Simulation summary

- adsorbate-free Al(111), band of the C-O stretch of CO bonded to Mo (the higher in wavenumber of 2 such; one mode per cell) at the reacting site after the step Mo(CO)6 → Mo(CO)5* + CO*, lateral cell size 1.1 nm²: r2SCAN+rVV10 (remark: not checked against measurements; the product may have lower forms) IR band intensity per simulation cell (electric field along the surface normal) 870 km/mol
- Q³ α-cristobalite SiO2(101) surface (4.9 SiOH nm⁻²), band of the wag of CH2 bonded to two C (mixed with the bend of CH bonded to two C and Ir; C-C stretch of CH2 bonded to two C; the higher in wavenumber of 2 such; one mode per cell) at the reacting site after the step O-H* + Ir(MeCp)(chd) → O-Ir(chd)* + MeCpH (chd = 1,3-cyclohexadiene), lateral cell size 1.6 nm²: PBEsol (remark: not checked against measurements; the product may have lower forms) IR band intensity per simulation cell (electric field along the surface normal) 0.5 km/mol
- hydroxylated α-Al2O3(0001), with 15.3 bridging OH per nm², band of the antisymmetric Si-O stretch of O bonded to C and Si (one mode per cell) at the reacting site after the step O-H* + SiPh(OMe)3 → O-SiPh(OMe)2* + MeOH, 1.4 nm² cell: rev-vdW-DF2 (remark: not checked against measurements; the product may have lower forms) IR band intensity per simulation cell (electric field along the surface normal) 4.1 km/mol
- Ru(0001), with a quarter layer of O in hcp hollows (2×2), band of the Ru-C stretch of CH bonded to two C and Ru (mixed with the skeletal bend at CH bonded to two C and Ru; one mode per cell) at the reacting site after the step RuCp2 → Ru(C5H5)* + C5H5*, lateral cell size 1.0 nm²: PBEsol (remark: not checked against measurements; the product may have lower forms) IR band intensity per simulation cell (electric field along the surface normal) 0.0 km/mol
- Ge(110) covered with hydrogen except at the reacting site, band of the symmetric C-H stretch of CH3 bonded to Si (one mode per cell) at the reacting site after the step SiH3CH3(g) → SiH2CH3* + H* (at two bonded surface atoms (bare Ge and bare Ge)), lateral cell size 1.4 nm²: PBEsol (remark: not checked against measurements; the product may have lower forms) IR band intensity per simulation cell (electric field along the surface normal) 1.0 km/mol
- otherwise H-covered Si(110), band of the bend of SiH bonded to three Si (4 modes per cell) at the reacting site after the step SiH3CH3(g) → SiH3* + CH3* (at two bonded surface atoms (bare Si and bare Si)), 1.3 nm² cell: rev-vdW-DF2 (remark: not checked against measurements; the product may have lower forms) IR band intensity per simulation cell (electric field along the surface normal) 2.6 km/mol
- AlN(10-10) fully covered with Al–NH2 and N–H groups (one adsorbate per top-layer Al or N), band of the rock of NH2 bonded to Al and Mo (one mode per cell) at the reacting site after the step N-H* + MoO2Cl2 → N-MoO2Cl* + HCl, lateral cell size 0.9 nm²: PBEsol (remark: not checked against measurements; the product may have lower forms; less sure, as it couples to atoms that were held) IR band intensity per simulation cell (electric field along the surface normal) 1.1 km/mol
- hydroxylated (0001) surface of hexagonal La2O3 with 10.0 OH groups per square nanometer, band of the Hf-Cl stretch of Cl bonded to Hf (one mode per cell) at the reacting site after the step O-H* + O-HfCl3* → (O)2HfCl2* + HCl (earlier: HfCl4 binds at O-H and loses Cl as HCl), lateral cell size 1.2 nm²: PBEsol (remark: not checked against measurements; one of several forms of this termination; the product may have lower forms; less sure, as it couples to atoms that were held; rough, from few k-points) integrated IR absorption intensity per cell, summed over both in-plane polarisations 100 km/mol